DFT results

Sr₂YGaCr₂O₇ [Ima2, no. 46]; r²SCAN+U; rigidity modulus 68.0 GPa; Young's modulus 169 GPa; ν 0.25; calculated density 5.28 g cm⁻³; B 108 GPa; universal anisotropy factor AU 0.31
Hf₆Rh₇Ga₁₆ [Fm3̄m, no. 225]; r2SCAN meta-GGA; avg. Bader charge (Hf) 1.41 e; avg. Bader charge (Rh) -1.20 e; avg. Bader charge (Ga) 0.00 e